- NaCaMnCl5 (C2/c, no. 15): r2SCAN+U+rVV10 shifted to the HSE06 gap refractive index n (λ → ∞) 1.65, high-frequency dielectric constant 2.72, real part of the complex refractive index at 589 nm 1.67, Δn (long-wavelength limit) 0.011, optical birefringence at 589 nm 0.012, Abbe value 42